DFT results

With r²SCAN, we obtain for Pt4CuZn5 in P4/mmm an energy of formation of -0.51 eV per atom.
Calculations on NbAtCl3 in No. 71 with r2SCAN+rVV10 yield an electron density of states mass of 4.3 m_e, an effective density of conduction states at 300 K of 2.2e+20 per cm³, a distance to the next conduction band of 0.15 eV, a hole mass of 7.5 m_e, a hole density of states mass of 13 m_e and an effective density of valence states at 300 K of 1.2e+21 per cm³.
Calculations on Ga2Mn in No. 123 with r²SCAN yield a reflectance (450 nm) of 52 %, a reflectance (550 nm) of 45 %, a reflectance (633 nm) of 40 % and a reflectance (650 nm) of 40 %.
With r²SCAN, we obtain for AuAg2Mg3Y3 in No. 189 an electrons per atom (filled shells, Y 4d) of 2.3, a band centre from the Fermi level (filled shells, Y 4d) of -1.65 eV, an electrons per atom (filled shells, Ag 4d) of 9.7, a band centre from the Fermi level (filled shells, Ag 4d) of -5.31 eV, an electrons per atom (filled shells, Au 5d) of 9.7 and a band centre from the Fermi level (filled shells, Au 5d) of -5.18 eV.
Calculations on NpAm6O12 in R-3 with r²SCAN yield an electron density of states mass of 2.1 m_e, an effective density of conduction states at 300 K of 7.5e+19 per cm³, a distance to the next conduction band of its spin of 0.09 eV, a distance to the conduction bottom of the other spin of 0.82 eV, a hole mass of 5.7 m_e and a hole density of states mass of 7.9 m_e.
With r²SCAN, we obtain for SrLaIr4Ge4 in P4/mmm an interband ε2 (3 eV) of 14 and an interband ε2 (5 eV) of 8.9.
With r2SCAN+rVV10, we obtain for In2TlRbBr8 in No. 82 a theoretical band gap of 3.33 eV.
With r²SCAN, we obtain for MnCo2NiGa4 in R-3m an absorption of a small sphere in water (400 to 700 nm) of 18 μm²/μm³ and an absorption of a small sphere in water (700 to 1350 nm) of 7.8 μm²/μm³.
Calculations on MgTe2 in Pnnm with HSE yield a theoretical least direct gap of 1.42 eV, a theoretical band gap with spin-orbit coupling of 1.39 eV and a theoretical least direct gap with spin-orbit coupling of 1.41 eV.
With r2SCAN+U, we obtain for Mn3Fe2VP6O24 in No. 1 a mean Bader basin volume (Mn) of 7.4 Å³, a mean Bader basin volume (Fe) of 11.2 Å³, a mean Bader basin volume (V) of 6.7 Å³, a mean Bader basin volume (P) of 2.8 Å³ and a mean Bader basin volume (O) of 14.9 Å³.
With r²SCAN, we obtain for Sc2TiSnN in P4/mmm a resistivity times mean free path along worst axis of 36.5 ×10⁻¹⁶ Ω m².
Calculations on PdSb2 in Pa-3 with r²SCAN yield a mean Bader basin volume (Pd) of 19.9 Å³ and a mean Bader basin volume (Sb) of 24.8 Å³.
Calculations on AuPt2Ca3 in No. 123 with r²SCAN yield a plasma frequency of 5.25 eV, a rms Fermi velocity of 8.50 ×10⁵ m/s, a resistivity times mean free path of 17.2 ×10⁻¹⁶ Ω m², a lowest plasma frequency of 4.92 eV, a highest plasma frequency of 5.42 eV and a resistivity times mean free path along best axis of 15.8 ×10⁻¹⁶ Ω m².
With r²SCAN, we obtain for Ba10N5ClF4 in R-3m a nearest neighbours (Ba–N) of 2.76 Å, a nearest neighbours (Ba–F) of 2.94 Å and a nearest neighbours (Ba–Cl) of 3.32 Å.
With r²SCAN, we obtain for CaBi2GaO6 in R3 a sizes of spin moments (with spin-orbit coupling, O) of 0.13 μB and a net spin moment (with spin-orbit coupling) of 1.00 μB per formula unit.
With r²SCAN, we obtain for TiPb2F8 in No. 12 an electron density of states mass of 17 m_e, an effective density of conduction states at 300 K of 1.8e+21 per cm³, a distance to the next conduction band of 0.13 eV, a hole mass of 1.5 m_e, a hole density of states mass of 1.7 m_e and an effective density of valence states at 300 K of 5.7e+19 per cm³.
Calculations on CdAg2GeTe2Se2 in No. 5 with r2SCAN+rVV10 yield an electrons per atom (filled shells, Ag 4d) of 9.9, a band centre from the valence band top (filled shells, Ag 4d) of -3.75 eV, an electrons per atom (filled shells, Cd 4d) of 10, a band centre from the valence band top (filled shells, Cd 4d) of -8.74 eV, an electrons per atom (filled shells, Ge 4s) of 1.4 and a band centre from the valence band top (filled shells, Ge 4s) of -9.72 eV.
Calculations on Ni2GdO4 in No. 227 with r2SCAN+U yield an interband ε2 (0.5 eV) of 12, an interband ε2 (0.75 eV) of 8.4, an interband ε2 (1 eV) of 4.2, an interband ε2 (1.25 eV) of 0.07, an interband ε2 (1.5 eV) of 0.92 and an interband ε2 (2 eV) of 6.1.
With r2SCAN shifted to the HSE06 gap, we obtain for NiSrOS in No. 129 a refractive index at 589 nm (across c) of 2.21 and a refractive index at 589 nm (along c) of 2.19.
With r2SCAN+rVV10, we obtain for TiPbOF4 in No. 57 a mean Bader basin volume (Pb) of 20.4 Å³, a mean Bader basin volume (Ti) of 6.6 Å³, a mean Bader basin volume (O) of 13.3 Å³ and a mean Bader basin volume (F) of 12.8 Å³.
Calculations on Mg2NbPt9 in P4/mmm with r²SCAN yield an energy of formation of -0.69 eV per atom.
With r2SCAN+rVV10, we obtain for CuYBaSe3 in No. 63 a mean electron mass of 0.58 electron masses.
With r2SCAN+rVV10, we obtain for Sn3Ag2YSe6 in No. 12 a plasma frequency of 2.40 eV, a rms Fermi velocity of 4.10 ×10⁵ m/s, a resistivity times mean free path of 39.2 ×10⁻¹⁶ Ω m², a lowest plasma frequency of 2.29 eV, a highest plasma frequency of 2.47 eV and a resistivity times mean free path along best axis of 37.2 ×10⁻¹⁶ Ω m².
With r²SCAN, we obtain for PtYCa2 in No. 38 a colour CIELAB (L*) of 82, a colour CIELAB (a*) of 1, a colour CIELAB (b*) of 11 and a colour CIELAB (C*) of 11.